First-principles data

Compound & Space group & Case & Theory & Remark & Result \\
\hline
prereaction complex for gas-phase formation of Ta(OH)2I3 and HI from Ta(OH)I4 and H2O by protonolysis & - & calculated as a singlet & PW6B95-D3(BJ)//ωB97X-D3(BJ) & not checked against measurements & relative enthalpy ΔH at 298 K (isolated reactants taken as zero) -69.9 kJ mol⁻¹ \\
NiCl on Ni-terminated δ-Ni2Si(100) (b < a < c setting) with 15.3 Si nm⁻² preadsorbed & - & supercell area of 1.05 nm² & RPBE//rev-vdW-DF2 & the same calculation in rev-vdW-DF2 missed its lab check on clean surfaces; a bond is so stretched that an adsorbate may be little more than its pieces & formation energy E_f with respect to solid nickel and gaseous HCl and H2 -1.08 eV; weakening of adsorption relative to the clean surface (positive if weaker) -0.06 eV \\
amorphous multicomponent oxide with In, Ga and Zn cations in a mole ratio of 2:1:3 & - & Zn atom (bonded to 4 O; 3.56 Å from the defect) at an O vacancy holding two H (charge 0; as two H on metals; the missing O was bonded to 2 In and 2 Zn; nearest metals In at 2.2 Å, In at 2.2 Å, Zn at 2.4 Å, Zn at 3.1 Å and Zn at 3.1 Å) & LAK on r2SCAN geometries & such values missed their lab check; a learned potential made the glass & C_Q (e²qQ/h) of ⁶⁷Zn 22.7 MHz \\
bromine-doped γ-InSe, R3m, with Br substituting for 2% of the Se atoms (3.4×10²⁰ /cm³) & - & bulk layered crystal, charge-neutral dopants in a periodic supercell, site adjacent to 3 In (upper half of its layer in z), lattice of the undoped host from r2SCAN+rVV10, local symmetry 3m, spin-orbit omitted & LAK on r2SCAN+rVV10 geometries & the same calculation in HSE06 missed its lab check; another form is close in energy, and other methods may prefer it & calculated bandgap shift upon doping, measured between the host-like band edges -0.016 eV \\
dissociation of SiH2Cl2* into SiHCl2* and H* on the Si-terminated Mo3Si(110) surface precovered with 8.9 Si atoms/nm² & - & supercell area of 1.35 nm² & harmonic transition-state theory on r2SCAN+rVV10//rev-vdW-DF2 & the same calculation in rev-vdW-DF2 missed its lab check on clean surfaces' barriers & 200 °C forward rate constant, log10(k/s⁻¹) 8.4; 300 °C forward rate constant, log10(k/s⁻¹) 8.9; 400 °C forward rate constant, log10(k/s⁻¹) 9.3; log10 of the reverse rate constant in s⁻¹ at 300 °C, per site at unit coverages -0.1; base-10 logarithm of the reactive sticking coefficient at 300 °C -3.1 \\
silicon & - & Ge_Si–F_i, M_tot = 1 μ_B at q = 0, M_tot = 0 μ_B at q = -1, metastable state at q = 0 & HISS & one charge is never the lowest (negative U); the pair isn't bound at some charges; such values missed their lab check & Eem^vert (e⁻ capture, initial q = 0) 0.88 eV; vertical photoionization energy for hole emission from charge state 0 0.54 eV \\
the reactant complex of the gas-phase protolysis Al(CH3)2Cl + CH3SH → Al(CH3S)(CH3)Cl + CH4 & - & singlet & ωB97X-D3(BJ) & - & H-C internuclear distance for the bond formed in going from reactants to products 3.56 Å; Mayer bond order (MBO) of the H–C bond created during the reaction 0.00 \\
Ti2CN & I4_1/amd, #141 & vacancy-assisted zinc migration, alloy with ordered site occupancy, diffusing atom at a Ti lattice site, forming a pair with a missing Ti atom & optB86b-vdW on r2SCAN geometries & not checked against measurements & vacancy–solute binding energy, positive for attraction -0.07 eV \\